Simulation summary

Calculations on orthorhombic Y4ZnGe3 (space group Pmm2, no. 25) with r2SCAN meta-GGA yield a mean Bader basin volume (Y) of 17.4 Å³, a mean Bader basin volume (Zn) of 26.3 Å³ and a mean Bader basin volume (Ge) of 29.5 Å³. Calculations on monoclinic Sr2C2At (space group C2/c, no. 15) with r²SCAN+rVV10 yield a mean Bader basin volume (Sr) of 20.2 Å³, a mean Bader basin volume (C) of 19.6 Å³ and a mean Bader basin volume (At) of 52.6 Å³.